Calculated properties

Task: estimate the PBEsol result for Cu substituting for Nb in A15 Nb3Al (space group Pm-3n) (1 in 24).
Answer: substitutional energy 0.28 eV

Task: estimate the PBEsol result for Zr_Ti in SnB2TiO6 (space group R-3) (1 of 4 replaced) (remark: doubtful: the cell isn't fully relaxed).
Answer: substitutional energy -0.95 eV